{"formula": "Zn2Ti3Ta2O13", "sg": "P-1", "case": "(100) face", "xc": "r²SCAN", "E_surf [J/m²]": 1.11}